Calculated properties

PET-OMat-S (machine-learned potential) gives ordered Zr0.5Ti0.5N (space group C2/m, #12) a heat of formation of -1.75 eV/atom.

DFT-LDA predicts that La2BiAlO6 (space group P4/mmm, #123) (remark: doubtful: it includes the strain energy of another functional's geometry) has a heat of formation of -2.69 eV/atom.